First-principles data

[harmonic transition-state theory on RPBE//rev-vdW-DF2] reaction Al(N(CH3)2)* + H* → Al* + HN(CH3)2* on Al-terminated NiAl(100) (remark: the saddle is only one stage's, and another may be higher; DFT didn't follow the whole path): log10 of the forward rate constant in s⁻¹ at 200 °C, per site at unit coverages = 3.5, log10 of the forward rate constant in s⁻¹ at 300 °C, per site at unit coverages = 5.4, log10 of the forward rate constant in s⁻¹ at 400 °C, per site at unit coverages = 6.7, log10 of the backward rate constant in site⁻¹ s⁻¹ at 300 °C and unit coverages = 6.2
[PBEsol on HSE06 geometries] C in Fd-3m, Nb on C's site, charge -1, spin 1, about Td symmetry, nucleus: C with 4 C at 1.54 Å, 4.36 Å from the atom with the most spin, mean of 12 alike: carbon-13 contact hyperfine coupling = 2.45 MHz, ¹³C anisotropic hyperfine parameter b (A∥ = a + 2b) = 0.25 MHz, Voronoi atomic spin population ρ = 0.003 electrons
[r2SCAN-D4//ωB97X-D3(BJ)] gas-phase silylation reaction VOCl3 + SiH2Cl2 → VO(SiHCl2)Cl2 + HCl (remark: not checked against measurements; a species has a lower, rearranged form): 298 K reaction enthalpy = 124.7 kJ/mol
[optB88-vdW//rev-vdW-DF2] the reaction H2* + F* → HF* + H* on Al/Ru-terminated RuAl(110) (remark: not checked against measurements): energy change of the surface reaction, each species adsorbed on its own = 0.80 eV
[DD-RSH-CAM] cubic ordered Ga0.25Al0.75P in #215, interstitial Pt, chemically ordered alloy (remark: a lower state may be missing; this method missed its lab check on levels): zero-phonon line for electron capture in charge state +1 = 1.90 eV, Franck–Condon relaxation energy on electron trapping by the +1 charge state = 0.41 eV, PL peak position for radiative electron capture by the +1 charge state = 1.49 eV, PL FWHM (300 K, electron capture, initial charge +1) = 0.36 eV
[LAK on r2SCAN geometries] wurtzite-phase CdS (P6_3mc) with an In concentration of 5.5×10²⁰ cm⁻³ (2.78% of the Cd sites), ordered neutral dopants, r2SCAN+rVV10 lattice parameters of the pristine host, spin-orbit coupling neglected (remark: the same calculation in HSE06 missed its lab check): calculated doping-induced band gap change between the host-like band edges = -0.065 eV
[PBEsol on HSE06 geometries] c-In2O3, vacancy–N defect pair (Va_{In}–N_{O}), charge 0, spin 1, on the In site with 6 O at a mean 2.19 Å, about C1 symmetry, nucleus: In with 5 O at 2.10 to 2.20 Å and 1 N at 2.54 Å, 2.54 Å from the atom with the most spin (remark: the isotropic part lacks core polarization): isotropic part of the ¹¹⁵In hyperfine interaction = 92.7 MHz, ¹¹⁵In anisotropic HF coupling A_aniso (A∥ = A_iso + 2A_aniso) = 9.94 MHz
[HSE06 on r2SCAN geometries] a-InGaO (In:Ga = 2:1), In atom (bonded to 6 O at 2.08 to 2.47 Å), non-defective cell, melt-quench realization 4 (remark: such values missed their lab check, which had only other elements; a learned potential made the glass; the sign means little, as η is near 1): ¹¹⁵In quadrupolar coupling constant C_Q = 290 MHz